Calculated properties

PBEsol run on Ti2PSe2 (R-3m) finished: rigidity modulus = 34 GPa, E-modulus = 84 GPa
r2SCAN run on Ac2GaAlO6 (P4/mmm) finished: rigidity modulus = 123 GPa, E-modulus = 305 GPa
r2SCAN run on AgCu4ZnO8 (I-4m2) finished: rigidity modulus = 49 GPa, E-modulus = 134 GPa
r2SCAN+rVV10 run on Li3Cd28VSe32 (P-43m) finished: rigidity modulus = 13 GPa, E-modulus = 35 GPa
r2SCAN+rVV10 run on Ba2SrLa5Ga12 (Pmm2) finished: rigidity modulus = 32 GPa, E-modulus = 76 GPa
r2SCAN run on SrPd4Al (P4/mmm) finished: rigidity modulus = 43 GPa, E-modulus = 113 GPa
r2SCAN run on LaYTeO6 (P2_12_12_1) finished: rigidity modulus = 55 GPa, E-modulus = 145 GPa
r2SCAN run on quaternary Heusler MnCoNiSn (F-43m) finished: rigidity modulus = 78 GPa, E-modulus = 201 GPa
r2SCAN+rVV10 run on Ac2MgSiN4 (P21/m) finished: rigidity modulus = 68 GPa, E-modulus = 175 GPa
r2SCAN run on K2NaRuO5 (P3_1) finished: rigidity modulus = 22 GPa, E-modulus = 56 GPa
r2SCAN run on LiCo2Ni2 (I4/mmm) finished: rigidity modulus = 60 GPa, E-modulus = 154 GPa
r2SCAN run on ScTaN (P4/nmm) finished: rigidity modulus = 107 GPa, E-modulus = 273 GPa